First-principles data

crystal & space group & system & theory & remark & result & lab value \\
\hline
monoclinic In$_3$Al$_2$As$_4$Sb & Cm & - & DFT-r2SCAN & - & theoretical gap between filled and empty levels 0.000 eV & - \\
rhombohedral Zn$_3$InGaO$_6$ & R3m & germanium at the indium position (GeIn), 1 in 4 & DFT-PBE & - & theoretical widest gap near the Fermi level 0.632 eV; theoretical gap between filled and empty levels 0.000 eV & Zn3InGaO6 (amorphous): optical gap 2.95 eV (298 K, nominal target composition, film Zn content differs, Tauc plot) \\
ThCr2Si2-type SrCo$_2$P$_2$ & - & - & DFT-PBE & - & magnetic moment 0.1 μB per atom & - \\
MoSeTe & Pm & - & MACE-MPA-0 (machine-learned potential) & doubtful: it includes the strain energy of another functional's geometry & formation energy -0.4 eV per atom & - \\
monoclinic Na$_2$CoFeF$_6$ & C2/m & - & PET-OMat-S (machine-learned potential) & - & volume 12 Å³ per atom & - \\
orthorhombic K$_2$PdO$_2$ & Immm & - & MACE-MPA-0 (machine-learned potential) & - & volume 18 Å³ per atom & - \\
Ga4SeS3 & P3m1 & As substituting for Se, under -2.4% of biaxial strain in the (0001) plane, 1 in 4 & DFT (LDA) & doubtful: the moment doesn't fit the electron count, so bands are partly filled on this k-mesh & net spin moment of the cell 0.540 μB; largest spin moment on one atom 0.111 μB & - \\
rhombohedral Ag$_3$Au$_2$Bi & R32 & - & DFT-PBE & - & formation energy 0.0 eV per atom & - \\